Simulation summary

Formula  Symmetry  System  Method  Result  measured
VNi2Co2Ge  P3m1, no. 156  under 5 GPa  DFT-LDA  N(E) within ~0.2 eV of E_F 0.969 states/eV per atom  -
Pd2LuSi2  I4/mmm, no. 139  -  MACE-MPA-0 (machine-learned potential)  formation energy from the elements -0.91 eV atom⁻¹  -
ordered Hf0.5Zr0.5O2  P21/m, no. 11  -  GGA-PBEsol  static relative permittivity 7.4  Hf0.5Zr0.5O2 (alloy): static permittivity = 61 (10 nm film, 1 kHz, zero bias, oxygen-deficient (0.1 s ozone dose), mixed orthorhombic/tetragonal, small-signal capacitance)
In3CuCo  P3m1, no. 156  -1% isotropic strain within the (11-20) plane  MACE-MPA-0 (machine-learned potential)  volume per atom 18.4 Å3/atom  -
V2W2SSe7  P3m1  on the lattice of Nb2W2SSe7  GGA-PBE  magnetic moment 0.15 μB/atom  -
Co3Fe5  Im-3m, no. 229  -  EAM (force field)  volume per atom 11.5 Å3/atom  -
cubic rubidium trifluorocadmate  Pm-3m, no. 221  -  TPSS  computed minimum vertical band gap 5.138 eV  -
divanadium pentoxide (V2O5)  -  2D sheet  GGA-PBE  electron affinity 6.72 eV  -